tetragonal Pd2Ni (I4/mcm)
functional: PBE
largest site-resolved magnetic moment: 0.90 Bohr magnetons
net magnetization: 0.36 T
abs(P(E_F)): 79 %
energy advantage of parallel spin alignment over the best alternative arrangement: 29 meV per magnetic atom

tetragonal GdO(OH) (gadolinium oxyhydroxide) (P-42_1m)
functional: r2SCAN
largest site-resolved magnetic moment: 6.86 Bohr magnetons
net magnetization: 0.00 T
energy advantage of parallel spin alignment over the best alternative arrangement: -3 meV per magnetic atom

orthorhombic CoMn3Si (Cmcm)
functional: r²SCAN+rVV10
remark: the magnetic order is undecided
largest site-resolved magnetic moment: 3.31 Bohr magnetons
net magnetization: 0.36 T
abs(P(E_F)): 3 %

monoclinic RuCoBr6 (C2)
functional: r²SCAN+U+rVV10
remark: the magnetic order is undecided
largest site-resolved magnetic moment: 2.63 Bohr magnetons
net magnetization: 0.00 T

triclinic V3ScO6 (P1)
functional: r²SCAN+U
largest site-resolved magnetic moment: 1.52 Bohr magnetons
net magnetization: 0.00 T

monoclinic CrKBr2F2 (C2/c)
functional: r²SCAN+U
remark: the magnetic order is undecided
largest site-resolved magnetic moment: 2.47 Bohr magnetons
net magnetization: 0.24 T
energy advantage of parallel spin alignment over the best alternative arrangement: 0.0 meV per magnetic atom

Ni3V2S6 (P-31m)
functional: r2SCAN
largest site-resolved magnetic moment: 1.39 Bohr magnetons
net magnetization: 0.13 T
abs(P(E_F)): 2 %

hexagonal Ag5Eu (P6/mmm)
functional: PBE
largest site-resolved magnetic moment: 6.85 Bohr magnetons
net magnetization: 0.64 T
abs(P(E_F)): 36 %
energy advantage of parallel spin alignment over the best alternative arrangement: 9 meV per magnetic atom